When calcite-type FeBO3 is calculated with r2SCAN+U, the minimum optical vibrational frequency is 222 1/cm. When MnLiRbTe2 (I-4m2, No. 119) is calculated with r2SCAN+rVV10, the density is 4.44 g/cc, the formation energy ΔE_cp relative to the most competing phases is -25 meV/atom and the cohesive energy of the solid is 3.24 eV per atom. We ran PBEsol, with HSE06's band energies on 2H-MoS2 (P63/mmc, No. 194) and found that its hole weighted mobility μ_w (mobility × DOS mass^(3/2)) is 250 cm²/Vs and its ab-plane hole mobility μ_h for tetragonal, trigonal or hexagonal symmetry is 500 cm²/Vs. We ran r2SCAN+rVV10 on a HgY5Te4(100) slab (I4/m, No. 87) and found that its surface energy is 0.87 J/m². When FeCuO3 (R-3, No. 148) (double counting: fixed, bands: pbesol, kelvin: 600, wavelength: 633) is calculated with PBEsol+DMFT at 600 K with no U on the anions and a fixed double counting, paramagnetic, from the conductivity under 0.5 eV (remark: as a metal, which may be false), the DMFT plasma energy from the partial conductivity sum rule with a cutoff of 0.5 eV is 3.74 eV. We ran r2SCAN, with independent particles on Sr (Fm-3m) and found that its extinction coefficient κ of the film at a wavelength of 193 nm is 1.03 and its refractive index n of the film at 193 nm is 0.70. When MoHgO4 (C2/c, No. 15) is calculated with r2SCAN with the gap of HSE06, with independent particles, the extinction coefficient κ of the film at a wavelength of 532 nm is 0.00 and the refractive index n of the film at 532 nm is 2.36. We ran r²SCAN on a Ni5Sc9Ge8(013) slab (Immm, No. 71) (treated as non-magnetic) and found that its surface energy is 1.46 J/m². We ran r²SCAN on Be4NiHf (P-6m2, No. 187) and found that its shear modulus G is 106 GPa and its elastic modulus (E) is 258 GPa. We ran r²SCAN on a VCu2RbS4(010) slab (Ama2, No. 40) and found that its valence band maximum below the vacuum level is 4.34 eV. When an Au4Ca3(3-2-12) slab (R-3, No. 148) is calculated with r2SCAN+rVV10 (remark: perhaps lowered by a distortion), the surface energy is 0.91 J/m². We ran r²SCAN on Ga6Cu3Ca2 (P-62m, No. 189) and found that its V/N is 18.1 A^3/atom.